DFT results

| compound | symmetry | system | method | remark | relaxed work of separation W_sep (both surfaces combined) [J m⁻²] |
|---|---|---|---|---|---|
| Al | Fm-3m, no. 225 | (111) cleavage through a layer of substitutional Au on Al sites, Γ_Au = 3.63 nm⁻² (1 per 4 primitive 2D cells), cell charge q = 0, cleaved between atomic planes spaced by 2.30 Å | r²SCAN+rVV10 on r²SCAN geometries | not checked against measurements | 2.07 |
| Cu | Fm-3m, no. 225 | (111) cleavage through a layer of substitutional Pd on Cu sites, Γ_Pd = 4.52 nm⁻² (1 per 4 primitive 2D cells), cell charge q = 0, cleaved between atomic planes spaced by 2.06 Å | PBEsol on rescaled r²SCAN geometries | not checked against measurements | 3.22 |